Computed values

crystal	symmetry	case	method	remark	result
HfO₂ with the monoclinic P21/c structure and dual cation substitution by Gd (6.25%) and Ta (6.25%)	-	stress-free, Hf₂₈Gd₂Ta₂O₆₄ SQS supercell, one configuration	r²SCAN+rVV10	not checked against measurements	Hill-averaged bulk modulus 178 GPa; G_H 99 GPa
reaction AgCl(PH₃)(g) → AgCl(g) + PH₃(g)	-	-	PBE0-D3(BJ)//ωB97X-D3(BJ)	not checked against measurements	bond dissociation energy at 0 K 1.37 eV
HCl on fluorinated α-Al₂O₃(11̄02), terminal F density 8.2 nm⁻², bridging F density 8.2 nm⁻²	-	non-dissociative adsorption, θ = 0.82 nm⁻²	rev-vdW-DF2//r²SCAN+rVV10	not checked against measurements; the surface is metastable, as it has a lower form	ΔE_ads (negative means binding) -0.20 eV
(101) face of alpha-cristobalite SiO₂ carrying 4.9 hydroxyls per square nanometre as single silanols	-	Cl atom (in Cl2Si; bonded to Si; one of 2 alike) of reacted SiCl2 (turned into Cl2HOSi (with OH from the slab, on Si)), at a coverage of 0.61/nm²	PBEsol ΔSCF on r²SCAN+rVV10 geometries	its lab check passed, but had no case like this; other products may be lower	Cl 2p3/2 core ionization energy (relative to the vacuum level of the surface with no adsorbate, calibrated using one experimental peak) 205.52 eV
gaseous SiMe2(iBu)	-	name: isobutyldimethylsilicon	B2GP-PLYP-D3(BJ)//ωB97X-D3(BJ)	-	adiabatic electron affinity E_ea 0.87 eV
wurtzite ZnO	#186	Mn interstitial	DD-RSH-CAM	a lower state may be missing; this method missed its lab check on levels	zero-phonon transition energy for electron capture by the q = +3 defect 3.04 eV; structural relaxation energy after a defect of charge +3 captures an electron 1.79 eV; average phonon energy for electron capture in charge state +3 62 meV; lower bound on the electron–phonon coupling strength (Huang–Rhys S) for electron capture at defect charge +3 29.1; classical barrier for nonradiative electron capture in the +3 charge state 0.22 eV; luminescence peak if a centre of charge +3 captures an electron radiatively 1.25 eV
Cl on O's site in amorphous Ga-Zn oxide (Ga:Zn = 5:1)	-	charge -1, as a chloride ion, with two electrons trapped near it, with Cl bonded to Ga at 2.40 Å, Ga at 2.47 Å	DFT (r2SCAN)	a learned potential made the glass	highest defect-mode frequency in the harmonic, fixed-host approximation 269 cm-1; Bader effective charge of that Cl -0.67 e
InGaZnO₄ (amorphous, bare surface)	-	C atom (in C2H5Zn; bonded to 3 H and C) of reacted ZnEt2 (split into C2H5Zn (on O) and C2H5 (on In)), at a coverage of 0.86/nm²	PBEsol ΔSCF on r²SCAN+rVV10 geometries	its lab check passed, but had no case like this; one small patch, and a learned potential made the glass; other products may be lower	C 1s core ionization energy (relative to the vacuum level of the surface with no adsorbate, calibrated using one experimental peak) 289.61 eV
surface-hydroxylated m-HfO₂(1̄11) (2.3 OH_t and 2.3 OH_br per nm²)	-	Hf atom (in HfI3; bonded to 3 I, and to 3 O of the surface) of the adsorbed product of the step O-H* + HfI4 → O-HfI3* + HI, at a coverage of 0.76/nm²	PBEsol ΔSCF on r²SCAN+rVV10 geometries	not checked against measurements; the product may have lower forms; less sure for a transition metal in a compound	Hf 4f7/2 binding energy shift relative to Hf bonded to 4 I in gas-phase HfI₄ -1.68 eV
gaseous AlFCl2	-	name: dichlorofluoroaluminium	ωB97M-V//ωB97X-D3(BJ)	-	weight of Al-centered 3s orbitals in the relaxed anion's excess-electron orbital 41 %; weight of Al-centered 3p orbitals in the relaxed anion's excess-electron orbital 28 %; weight of Cl-centered 3p orbitals in the relaxed anion's excess-electron orbital 17 %; weight of F-centered 2p orbitals in the relaxed anion's excess-electron orbital 4 %; excess-electron orbital weight outside the occupied free-atom shells (relaxed anion) 10 %; √⟨r²⟩ of the excess-electron orbital at the anion's equilibrium structure 2.0 Å
bare W(110)	-	reaction HfCp(OMe)3 → C8H13HfO3* + H* (by C-H scission; HfCp(OMe)3 = (cyclopentadienyl)trimethoxohafnium) at a full inhibitor layer of acetylacetone (enol) (bound by Hacac → C5H7O2* + ½ H2; 2.7 per nm²), 1.48 nm² cell, gas at 10 Pa	transition-state theory on optB88-vdW//r²SCAN+rVV10	not checked against measurements; with estimated vibrations	Arrhenius E_a of the reaction from the adsorbed state at 250 °C 1.33 eV; log10 of the rate constant from the adsorbed state in s⁻¹ at 250 °C -5.7; log10 of the reverse rate constant in s⁻¹ at 250 °C 7.6; lg of the reactive collision probability at the surface at 250 °C -17.6
fourth transition state in the aqueous cleavage of the Si-O bond of SiF3-OSi(NH2)3 (a cluster model of silicon oxynitride) by F⁻	-	3 further explicit waters, etchant at 1 mol/L, associative path; at this point: Si-O breaks	B3LYP-D4/C-PCM	-	Si-O bond distance (bond to the leaving group) 2.885 Å; imaginary frequency magnitude 74 cm-1
(111) face of silicon whose topmost atoms each carry a single hydrogen atom	-	Cl atom (in ClF, which has no bond to the surface; bonded to F) of reacted ClF3 (split into ClF (with no bond to the surface) and 2 × F (on Si)), at a coverage of 0.87/nm²	PBEsol ΔSCF on r²SCAN+rVV10 geometries	not checked against measurements; other products may be lower; less sure, as electrons probably drifted into a level that the hole pulls down; a charge-transfer final state, so the main line may lie higher	Cl 2p3/2 binding energy shift relative to Cl bonded to 3 F in gas-phase ClF₃ -8.35 eV
gas-phase reaction BiMe2Cl → BiMe2 + Cl	-	-	CCSD(T)//PBE0-D3(BJ)	not checked against measurements	DH_298 (bond dissociation enthalpy) 320.0 kJ/mol
polar orthorhombic (Pca21) Hf0.5Zr0.5O2 with La on 6.25% of the cation sites and compensating vacancies on 1.56% of the O sites	-	(001) film at -1% biaxial strain, one quasi-random Hf15Zr15La2O63 cell	HSE06 on r²SCAN+rVV10 geometries	not checked against measurements	theoretical E_g (counting any defect levels) 5.1 eV
the gas-phase reaction Hf(CH3O)(MeCp)2(CH3) + C6H5OH → Hf(OC6H5)(CH3O)(MeCp)(CH3) + MeCpH	-	second reactant: a molecular model of a phenolic hydroxyl; surface modeled: an oxidised carbon mask, or a resist; MeCpH: 1-methylcyclopentadiene	r²SCAN-D4//ωB97X-D3(BJ)	not checked against measurements	ΔH of reaction at 298 K -18.2 kJ/mol
Si2N2O	Cmc21	F on O's site next to a vacancy of Si, charge -3	DFT (r2SCAN)	such values missed their lab check	initial-state N 1s ΔBE referenced to the defect-free host (1 atom, distance to defect center 2.3 Å, algebraic minimum over 2 nonequivalent sites at that distance) -4.51 eV; initial-state N 1s core-level binding energy shift relative to the pristine crystal for an atom 2.3 Å from the defect center (higher value of 2 inequivalent site types at that distance) -4.45 eV; N 1s E_B(defective) − E_B(pristine) in the initial-state picture for an atom 2.4 Å from the defect centre -4.39 eV; initial-state N 1s core-level shift (CLS) in binding energy vs. pristine bulk, mean over 2 atoms 3.2 Å from the defect centre -1.23 eV; N 1s E_B(defective) − E_B(pristine) in the initial-state picture for an atom 3.3 Å from the defect centre -2.21 eV; N 1s E_B(defective) − E_B(pristine) in the initial-state picture for an atom 3.5 Å from the defect centre -1.23 eV
amorphous oxide with a metal composition of In:Ga:Zn = 4:1:1	-	O atom (bonded to 3 In; 3.02 Å from the defect) at interstitial H (charge +1; as a hydroxyl; nearest metals Zn at 2.5 Å, In at 2.6 Å, Ga at 2.6 Å, In at 2.7 Å and In at 3.0 Å)	LAK on r²SCAN geometries	such values missed their lab check; a learned potential made the glass	C_Q(¹⁷O) 2.96 MHz
F_i in a-In-Ga-Zn-O (In:Ga:Zn = 1:3:2)	-	site where it relaxes to a fluoride ion in charge state -1, d(F–Zn) = 2.07, 2.24 Å, d(F–Ga) = 2.09 Å, E_F = E_CBM, μ_F = ½E(F₂)	DFT (r2SCAN)	a learned potential made the glass; not checked against measurements; one site in one model	formation energy in charge state -1 -3.47 eV
clean GaAs(110) surface after uptake of 13.3 Cl atoms/nm²	-	removal of one surface atom as GaCl3(g), 1.35 nm² surface cell	RPBE//r²SCAN+rVV10	not checked against measurements; a rebuilt layer, which a real surface needn't reach; an upper bound	minimum removal energy over the sites sampled, any ligands coming from the surface -0.13 eV
180° DW on (101̄0) in wurtzite-type ZnSe	-	IDB* zigzag inversion domain boundary, +3% biaxial strain perpendicular to the c axis	DFT (r2SCAN)	not checked against measurements	domain wall energy per unit area 102.2 mJ/m²; barrier to domain-wall propagation by one step, whole wall moving together 196.8 mJ/m²; polarization change across the domain wall 108.8 μC/cm²
first TS on the Si-N cleavage pathway for HF₂⁻ attack on the silicon nitride model cluster Si(NH₂)₂F-NHSiH₃ (solvent: water)	-	3 further explicit waters, etchant at 1 mol/L, associative path; at this point: Si-F forms	ωB97M-V/SMD//B3LYP-D4	-	Wiberg bond index of the Si–N bond to the leaving group 0.83; IAO atomic charge at the Si centre 1.88 e; IAO partial charge of the leaving nitrogen atom -1.20 e; Wiberg bond index (WBI) for the incipient Si–F bond 0.07
Ru(0001), with a quarter layer of O in hcp hollows (2×2)	-	C atom (bonded to 3 H and Si; one of 3 alike) of intact adsorbed trimethyl(pyrrolidino)silane, coverage 0.99 per nm²	r²SCAN ΔSCF on r²SCAN+rVV10 geometries	not checked against measurements	initial-state part of the C 1s shift (relative to C bonded to 3 H and Si in gaseous SiMe3(NC4H8), after adding the adsorbate-free surface's work function) 1.38 eV
gas-phase reaction HN(CH3)2 + cyclo[NHSiH2NHSiH2] → CH3N(CH3)SiH2NHSiH2NH2	-	second reactant: a molecular model of a silazane ring of two Si; surface modeled: silicon nitride	transition-state theory with Eckart tunneling on CCSD(T)//ωB97X-D3(BJ)	not checked against measurements; a structure keeps a stray imaginary mode	log₁₀ of the rate coefficient in cm³ molecule⁻¹ s⁻¹ at 100 °C in the high-pressure limit -19.7; log₁₀ of the rate coefficient in cm³ molecule⁻¹ s⁻¹ at 200 °C in the high-pressure limit -18.6; log₁₀ of the rate coefficient in cm³ molecule⁻¹ s⁻¹ at 300 °C in the high-pressure limit -17.8; log₁₀ of the rate coefficient in cm³ molecule⁻¹ s⁻¹ at 400 °C in the high-pressure limit -17.3